DFT results

crystal; symmetry; case; functional; remark; result
bare copper(110); -; reaction H2 → H* + H*, 1.08 nm² cell; r2SCAN+rVV10; -; "transition-state distance of the cleaved H-H bond 1.34 Å; lower limit of the transition-state imaginary frequency 1124 1/cm; zero-point energy correction to the transition-state energy relative to the separated reactants 0.00 eV"
aqueous conversion of [Sc(OH)4(H2O)2]⁻ (distorted octahedral, singlet) to [Sc(OH)4]⁻ (tetrahedral, singlet); -; balanced by liquid water; LC-ωPBE-D3(BJ)/SMD//B3LYP-D4 with no outer waters; not checked against measurements; standard ΔG at 25 °C -25.1 kJ mol⁻¹
non-crystalline SiO2 with 4.1 surface OH groups per square nanometer; -; "reaction O-H* + Ru(cymene)(chd) → O-Ru(cymene)(chd·H)* (Ru(cymene)(chd) = (1,3-cyclohexadiene)(p-cymene)ruthenium) at a full inhibitor layer of acetic acid (bound by AcOH + OH* → C2H3O2* + H2O; 3.4 per nm²), less one molecule per cell,, 1.45 nm² cell"; ωB97M-V//r2SCAN+rVV10; "not checked against measurements; an unconfirmed saddle; one patch of a glass that a learned potential made; the slab has a lower form"; "transition-state level, with the zero of energy at the separated reactants -0.24 eV; ΔE‡ (from the adsorbed state) 0.79 eV; TS energy on the inhibited surface relative to that on the uninhibited surface, each at its best site 0.51 eV"
wurtzite zinc(II) oxide; P6_3mc; P-for-Zn substitution (P_Zn), charge +3, no free-carrier scattering, 1e20 defects/cm³, 300 K, relaxation-time approximation; r2SCAN + T-matrix and Boltzmann transport; "this method missed its lab check on dopants that give free carriers; the defect's scattering is probably a little low"; "frequency below which phonons carry 50% of the heat 1.5 THz; phonon mean free path at 50% cumulative thermal conductivity 150 nm"
ZrNiGa; P-62m; r2SCAN structure; r2SCAN + Boltzmann transport with a constant relaxation time; "this method missed its lab check on Hall coefficients for a constant mean free path; so anisotropic that a polycrystal's value can lie far from the mean; numerically unsure, as it hardly conducts in one direction"; "ordinary low-field Hall coefficient RH for B ∥ a at 295 K (negative for electrons) -1.60 ×10⁻¹⁰ m³/C; weak-field ordinary Hall constant at 295 K for a c-axis field (positive if hole-like) 23.9 ×10⁻¹⁰ m³/C; orientationally averaged weak-field ordinary Hall coefficient at 295 K 6.91 ×10⁻¹⁰ m³/C"
gaseous NMe2; -; name: dimethylaminyl radical; CCSD(T)//ωB97X-D3(BJ); "a ground state's spin is unsure; the ion is taken intact, though it has a lower isomer"; adiabatic IP 8.94 eV
the gas-phase dissociation Ni(OAc) → Ni + OAc; -; -; r2SCAN-D4//ωB97X-D3(BJ); "not checked against measurements; an electronic state is unsure"; dissociation energy at 0 K 3.70 eV
inverse spinel zinc orthostannate; P4_122; Hf-for-Sn substitution (Hf_Sn); r2SCAN; -; "Hf–O nearest-neighbour bond length for charge 0 2.02 Å; hafnium displacement from the lattice site in the 0 charge state 0.05 Å"
two-atom system of uncharged P and Ir in free space; -; lowest electronic state found, relative to the separate atoms; scalar-relativistic ωB97M-V; not checked against measurements; "interatomic potential energy U(r) at r = 0.25 Å 10679.2 eV; interatomic potential energy U(r) at r = 0.3 Å 6821.6 eV; interatomic potential energy U(r) at r = 0.35 Å 4577.5 eV; interatomic potential energy U(r) at r = 0.4 Å 3178.8 eV; interatomic potential energy U(r) at r = 0.45 Å 2251.3 eV; interatomic potential energy U(r) at r = 0.5 Å 1622.4 eV"
reaction Rh(MeCp)(chd)* + H* → Rh(chd)* + MeCpH* on Rh(111); -; MeCpH: 1-methylcyclopentadiene, chd: 1,3-cyclohexadiene; optB88-vdW//rev-vdW-DF2; this method puts whole depositions too far uphill; ΔrE for separately adsorbed species -1.62 eV
MoOBr(ads) → MoBr(ads) + O(ads) on Si-terminated Mo3Si(110); -; -; rev-vdW-DF2; -; "transition-state Mo–O bond length for the bond being broken 2.41 Å; modulus of the imaginary harmonic frequency of the transition structure on a rigid slab 60 1/cm; Bader charge on the adsorbate in the transition state (net) -1.16 e; ΔE_ZPE‡ for the forward reaction -0.02 eV"
low-density amorphous structure of InGaZnO4 at 5.24 grams per cubic centimetre; -; "O atom (bonded to 2 In, 1 Ga and 1 Zn; 3.96 Å from the defect) at interstitial H (charge +1; as a hydroxyl; nearest metals Zn at 2.4 Å, In at 2.5 Å, In at 2.7 Å, In at 2.7 Å and Zn at 3.6 Å)"; r2SCAN; "not checked against measurements; a learned potential made the glass; without the cell's charged background, about 0.2 eV higher per unit of positive charge; with the core hole its sign may differ"; "O 1s binding energy shift in the initial-state approximation, relative to the O mean in the pristine film 0.94 eV; initial-state contribution to the O 1s binding energy shift, referenced to the same atom with no defect present 0.18 eV"
two-atom system of uncharged N and Al in free space; -; lowest electronic state found, head-on collision, by centre-of-mass energy; scalar-relativistic CCSD(T); not checked against measurements; "r_min at 1 eV 1.359 Å; r_min at 3 eV 1.287 Å; r_min at 10 eV 1.145 Å; r_min at 30 eV 0.949 Å; r_min at 100 eV 0.675 Å; r_min at 300 eV 0.4728 Å"
gas-phase reaction Ru(CO)4(NCMe) → Ru(CO)3(NCMe) + CO; -; NCMe: acetonitrile; r2SCAN-D4//PBE0-D3(BJ); this method missed its lab check; reaction enthalpy for bond cleavage at 298 K 126.7 kJ mol⁻¹
two-atom system of uncharged B and Pb in free space; -; lowest electronic state found, relative to the separate atoms; scalar-relativistic CCSD(T); "not checked against measurements; lacks spin-orbit coupling, which matters here"; "interatomic potential energy U(r) at r = 0.8 Å 143.1 eV; interatomic potential energy U(r) at r = 0.9 Å 89.40 eV; interatomic potential energy U(r) at r = 1 Å 57.14 eV; interatomic potential energy U(r) at r = 1.1 Å 36.92 eV; interatomic potential energy U(r) at r = 1.2 Å 23.78 eV; interatomic potential energy U(r) at r = 1.3 Å 15.04 eV"
gas-phase reaction Rh(C2H4)2Cp → Rh(C2H4)Cp + C2H4; -; -; rev-vdW-DF2//PBE0-D3(BJ); not checked against measurements; reaction enthalpy at 298 K 172.5 kJ mol⁻¹
bixbyite indium(III) oxide; -; complex of a N-for-O substitution and a Si-for-In substitution (N_O–Si_In), charge +1, spin 1/2, on the In site with 6 O at a mean 2.19 Å, about C1 symmetry, nucleus: In with 1 N at 2.08 Å and 5 O at 2.16 to 2.48 Å, 2.08 Å from the atom with the most spin; DD-PBE0 on HSE06 geometries; this charge is never the stable one; "NQCC of ¹¹⁵In -285 MHz; Voronoi atomic spin population ρ -0.009 electrons"
reaction Ta(N(CH3)2)2N* + H* → Ta(N(CH3)2)N* + HN(CH3)2* on N-terminated ε-TaN(10-11); -; -; rev-vdW-DF2; "the saddle is only one stage's, and another may be higher; DFT didn't follow the whole path"; "transition-state Ta–N bond length for the bond being broken 2.83 Å; forming N-H bond distance at the TS 1.05 Å; modulus of the imaginary harmonic frequency of the transition structure on a rigid slab 179 1/cm; Bader charge on the adsorbate in the transition state (net) -0.41 e; ΔE_ZPE‡ for the forward reaction 0.09 eV"
one W atom on free-standing monolayer 1T-HfS2 with one S vacancy in the upper face; -; -; r2SCAN+rVV10; this method missed its lab check; "binding energy at the most stable site, relative to the free atom (positive = bound) 4.78 eV; energy of the transition state for crossing the sheet, with the free atom as zero -2.48 eV; E_f at the lowest-energy site (μ_W = bulk W) 3.58 eV; ETS for penetration vs. bulk W 5.87 eV; energy of the lowest-energy site referenced to the adatom on the pristine sheet -0.46 eV; energy at the top of the pass-through path measured from the adatom state on the pristine monolayer 1.84 eV"
β-Ga2O3:Si (C2/m) with [Si] = 3.2×10²¹ cm⁻³ (8.33% of the Ga sites); -; periodic array of neutral dopants, site beside 4 O, at the undoped r2SCAN lattice; r2SCAN; not checked against measurements; "average relative change in lattice parameter for an unconstrained cell 0.244 %; lattice strain along a if the cell were freed 0.802 %; lattice strain along b if the cell were freed -0.081 %; lattice strain normal to a and b if the cell were freed 0.012 %; linear lattice strain per unit dopant concentration 0.77 Å^3; calculated strain-induced band-gap shift (dopant lattice strain only) -0.058 eV"
clean Si0.5Ge0.5(001)-2×1; -; reaction AsH3(g) → AsH2* + H* (dissociative adsorption) at the two atoms of one dimer (bare Si and bare Si), 2.46 nm² cell; HSE06-D3(BJ)//r2SCAN+rVV10; "not checked against measurements; one random arrangement of the alloy"; "adsorption energy prior to reaction, negative for binding -1.25 eV; E_rxn (product vs. separated reactants) -2.52 eV"
amorphous In-Ga-Zn oxide (In:Ga:Zn = 5:1:6); -; "O atom (bonded to 2 In and 1 Zn; 3.42 Å from the defect) at interstitial H (charge +1; as a hydroxyl; nearest metals Zn at 2.4 Å, Zn at 2.5 Å, In at 2.5 Å, Zn at 2.5 Å and Ga at 2.6 Å)"; HSE06 on r2SCAN geometries; "such values missed their lab check; a learned potential made the glass"; ¹⁷O quadrupole coupling C_Q (eQV_zz/h) 4.48 MHz
Si-Si scission by H2O(l) (Si model cluster: Si(OH)3-SiH3); -; 3 further explicit waters, in pure water, an alternative to the lowest path found, associative path; ωB97M-V/SMD//B3LYP-D4; this method missed its lab check; Gibbs free energy barrier at 25 °C (largest rise from the reactants or any preceding minimum) 102.8 kJ mol⁻¹
RhZn; Pm-3m; -; r2SCAN+SOC; not checked against measurements; "electron-phonon coupling constant λ 0.231; transport e-ph coupling strength λtr 0.242; logarithmic mean phonon energy, ω_log 13.9 meV"
gas-phase ion-pair formation e⁻ + MoO2(OMe)2 → MoO(OMe)2⁺ + O⁻ + e⁻; -; -; r2SCAN-D4//ωB97X-D3(BJ); not checked against measurements; minimum energy thermochemically required for the reaction at 0 K 12.40 eV
dissociative ionization channel e⁻ + Ir(SiH3)(CO) → Ir(SiH3)⁺ + CO + 2e⁻ (gas phase, rearranged cation); -; -; ωB97M-V//ωB97X-D3(BJ); "not checked against measurements; unsure, as CCSD(T) disagrees"; minimum energy thermochemically required for the reaction at 0 K 9.25 eV
pentatitanium trisilicide; P6_3/mcm; migration of a lattice Si atom into a neighboring V_Si site, 3.02 Å jump with fractional vector -0.22, 0, 0.5; PBEsol + a wind-force scattering model; "the same calculation in r2SCAN missed its lab check; may be far off, as the crystal has few carriers; not relaxed in its magnetic state; its sign is often wrong in transition metals"; electromigration wind-force coefficient K, Z*_wind × ρ, with j parallel to the jump vector (negative = force in the direction of electron flow) -364 micro-ohm cm
MgO; Fm-3m; vacancy of Mg next to a vacancy of Mg, charge -2, spin 1, about D2h symmetry, nucleus: Mg with 6 O at 2.01 to 2.16 Å, 2.04 Å from the atom with the most spin, mean of 4 alike; HSE06; the isotropic part lacks core polarization; "²⁵Mg principal hyperfine coupling constant of smallest magnitude 0.81 MHz; ²⁵Mg HFC principal component Aii (middle in magnitude) 1.93 MHz; principal value of A(²⁵Mg) with the greatest magnitude 1.94 MHz"
GaCl3 adsorbed on fluorinated α-Al2O3(0001), with 15.3 bridging F per nm²; -; coverage 0.73 per nm², intact; r2SCAN+rVV10; -; "net Bader charge of the adsorbate 0.03 e; vacuum-level change caused by the adsorbate 0.11 eV"
gas-phase reaction Cu(iPr-amd) → CuH + CH3CH(CH3)NC(CH3)NC(CH3)CH3; -; iPr-amd: N,N'-diisopropylacetamidinate; transition-state theory on ωB97M-V//PBE0-D3(BJ) with Lindemann falloff; "this method missed its lab check on main-group rates; the saddle lies below the separated products"; log10 of the pressure-dependent rate constant in s⁻¹ at 300 °C and 100 Pa of N2 5.8
gas-phase dissociative ionization e⁻ + SiMe(OH) → SiMe + OH⁺ + 2 e⁻; -; -; PBE0-D3(BJ)//ωB97X-D3(BJ); not checked against measurements; minimum energy thermochemically required for the reaction at 0 K 18.01 eV
polar orthorhombic (Pca21) HfO2 with Ba on 3.12% of the cation sites and compensating vacancies on 1.56% of the O sites; -; (111) film at -1% biaxial strain, one quasi-random Hf31BaO63 cell, single domain, axis 1 the long one and 3 along the polarization as counted from fluorite; LDA; not checked against measurements; piezoelectric strain coefficient d33,f of a clamped thin film, normal to the film plane -2.40 pm/V